Calculated properties

According to PET-OMat-S (machine-learned potential), B2 MnPd in Pm-3m (+2% uniaxial strain parallel to [001]) has a total energy per atom referenced to zero strain of -0.075 meV atom⁻¹ and an axial stress under uniaxial loading (tensile positive) of -0.143 GPa.

At the MACE-MPA-0 (machine-learned potential) level, Sr2ZrRuO6 in I4/m (-4.5% biaxial strain in the (001) plane) shows a total energy per atom referenced to zero strain of 46.75 meV atom⁻¹ and an average in-plane stress (tensile positive) of -13.16 GPa.

According to rigid-ion Morse (force field), tetragonal perovskite BTO (under biaxial strain of +0.75% in the (001) plane) (remark: doubtful) has a total energy per atom referenced to zero strain of 0.885 meV atom⁻¹ and an average in-plane stress (tensile positive) of 1.520 GPa.

At the PBE level, a two-dimensional (2D) nanosheet of zirconium disulfide (ZrS2) (uniaxial strain of +2% parallel to the shortest primitive vector) shows a total energy per atom referenced to zero strain of 3.281 meV atom⁻¹ and a 2D uniaxial stress σ (positive in tension) of 1.369 N/m.

According to PBEsol, Si4GeC3 in P-43m (+3% biaxial strain in the (001) plane, other dimensions held) has a total energy per atom referenced to zero strain of 24.06 meV atom⁻¹ and an average in-plane stress (tensile positive) of 10.08 GPa.

According to MACE-MPA-0 (machine-learned potential), the strontium titanium ruthenium oxide Sr2TiRuO6 in I4/m (-3.6% biaxial strain in (100), no Poisson relaxation) has a total energy per atom referenced to zero strain of 38.54 meV atom⁻¹ and an average in-plane stress (tensile positive) of -14.83 GPa.

According to PBEsol, the indium gallium aluminum nitride In3GaAl2N6 in P3m1 (under biaxial strain of +0.5% in the (10-10) plane) has a total energy per atom referenced to zero strain of 0.553 meV atom⁻¹ and an average in-plane stress (tensile positive) of 1.492 GPa.

At the PBEsol level, vacancy-ordered double perovskite Cs2TeCl6 in Fm-3m (+2% biaxial strain in the (001) plane, other dimensions held) shows a total energy per atom referenced to zero strain of 1.784 meV atom⁻¹ and an average in-plane stress (tensile positive) of 0.428 GPa.

According to PET-OMat-S (machine-learned potential), Sn2HfGeN4 in Cm (+0.75% uniaxial strain along [100]) has a total energy per atom referenced to zero strain of 0.378 meV atom⁻¹ and an axial stress under uniaxial loading (tensile positive) of 1.034 GPa.

At the GFN1-xTB (tight binding) level, ordered In0.5Ga0.5P in P3m1 (uniaxial strain ∥ [0001]: +2%, transverse dimensions constant) shows a total energy per atom referenced to zero strain of 4.320 meV atom⁻¹ and an axial stress under uniaxial loading (tensile positive) of 2.816 GPa.

According to Stillinger-Weber (force field), ordered ZnSe0.5S0.5 in P3m1 (+1% uniaxial strain parallel to [11-20]) has a total energy per atom referenced to zero strain of 0.562 meV atom⁻¹ and an axial stress under uniaxial loading (tensile positive) of 0.850 GPa.

According to rev-vdW-DF2, WMoSe2Te2 in P-6m2 (-1.2% biaxial strain in the (0001) plane) has a total energy per atom referenced to zero strain of 3.979 meV atom⁻¹ and an average in-plane stress (tensile positive) of -2.302 GPa.

According to MACE-MPA-0 (machine-learned potential), NaSn3 in Pm-3m (-2.4% uniaxial strain along [001]) has a total energy per atom referenced to zero strain of 1.412 meV atom⁻¹ and an axial stress under uniaxial loading (tensile positive) of -0.685 GPa.

At the r2SCAN level, the magnesium iron boride Mg3FeB8 in Cmmm (under biaxial strain of +1.5% in the (001) plane) (remark: doubtful) shows a total energy per atom referenced to zero strain of 4.981 meV atom⁻¹ and an average in-plane stress (tensile positive) of 5.774 GPa.

At the PBE level, Pb2SiSe4 in P21/c (uniaxial strain ∥ [001]: +3%, transverse dimensions constant) shows a total energy per atom referenced to zero strain of 1.701 meV atom⁻¹ and an axial stress under uniaxial loading (tensile positive) of 0.606 GPa.

At the MACE-MPA-0+D3(BJ) (machine-learned potential) level, ordered Ge0.5Si0.5O2 in Cmmm (+2% uniaxial strain parallel to [100]) shows a total energy per atom referenced to zero strain of 4.921 meV atom⁻¹ and an axial stress under uniaxial loading (tensile positive) of 8.896 GPa.